First-principles data

At the r²SCAN on HSE06 geometries level, a F dopant on an O site paired with antisite Si on the Hf sublattice (F_{O}–Si_{Hf}) in zircon-type HfSiO₄ (charge +2, spin 1/2, about C1 symmetry, nucleus: F with 1 Si at 1.64 Å and 1 Hf at 2.47 Å, part of the defect, 2.82 Å from the atom with the most spin) (remark: in a test radical the isotropic part was over 25% off the all-electron value) shows a ¹⁹F isotropic hfc constant of -10.2 MHz and a ¹⁹F axial hyperfine parameter (A∥ − a_iso)/2 of 2.06 MHz.
According to transition-state theory on r²SCAN+rVV10, the reaction Co(CO)3(NO) → Co(CO)2(NO)* + CO (neutral ligand's displacement) on α-cristobalite SiO2(101) with 4.9 single silanols per nm² (1.63 nm² cell) (remark: not checked against measurements) has a log10(k/s⁻¹) from the adsorbed state at 300 °C of 1.5 and a log10(k/s⁻¹) from the adsorbed state at 400 °C of 3.3.